compound, space group, theory, remark, result
LiSr2Co2N3, C2/c, r²SCAN, "With all its spins parallel, the crystal lies 114 meV per spin above this order in r2SCAN, which is far less than in the model. So its spins don't follow the model, and none of these values can be relied on", mean Co spin magnetic moment including the spin polarization it induces 1.7 μB
LiCuPdO4, Imma, r²SCAN, -, mean Cu spin magnetic moment including the spin polarization it induces 2 μB
Ca2MgIr3, P63/mmc, r²SCAN, -, mean Ir spin magnetic moment including the spin polarization it induces 0.16 μB
MnGa2WO8, Cmmm, r²SCAN+U, -, mean Mn spin magnetic moment including the spin polarization it induces 3 μB
CsAgRuCl6, C2, r²SCAN+rVV10, -, mean Ru spin magnetic moment including the spin polarization it induces 2 μB
InRuO4, P2/c, r²SCAN, -, mean Ru spin magnetic moment including the spin polarization it induces 2.76 μB
FrNiBr3, P63/mmc, r²SCAN+U+rVV10, -, mean Ni spin magnetic moment including the spin polarization it induces 2 μB
Hf6FeGe2, P-62m, r²SCAN, -, mean Fe spin magnetic moment including the spin polarization it induces 2.61 μB
Zr6FeSi2, P-62m, r²SCAN, -, mean Fe spin magnetic moment including the spin polarization it induces 2.38 μB
Eu(H2SO4)2(HSO4)2, P-1, r²SCAN+U, -, mean Eu spin magnetic moment including the spin polarization it induces 7 μB
NiMnI4, R-3m, r²SCAN+U+rVV10, -, mean Ni spin magnetic moment including the spin polarization it induces 2 μB; mean Mn spin magnetic moment including the spin polarization it induces 5 μB
EuAu2Al2, P4/nmm, r²SCAN+U, -, mean Eu spin magnetic moment including the spin polarization it induces 7.26 μB